Computed values

Formula; Space group; Theory; Electron density of states mass [m_e]; Effective density of conduction states at 300 K [per cm³]; Distance to the next conduction band [eV]; Hole mass [m_e]; Hole density of states mass [m_e]; Effective density of valence states at 300 K [per cm³]
Al2 As2 Cs2 O9; P-1; r2SCAN; 0.49; 8.5e+18; 1.62; 13; 15; 1.4e+21